DFT results

Compound	Case	Functional	Remark	Reaction energy per added molecule (on going from 3.81 to 4.36 per nm², negative if favourable) [eV]	Reaction energy per added molecule (on going from 4.36 to 5.09 per nm², negative if favourable) [eV]
clean palladium (111) surface	ordered monolayer of the carboxylic acid C19H38O2 (R-COOH → RCOO* + ½ H2, R = octadecyl)	BEEF-vdW on rev-vdW-DF2 geometries	not checked against measurements; r2SCAN+rVV10's magnetism here may be an artefact; a small difference, which magnifies errors	-0.5	0.7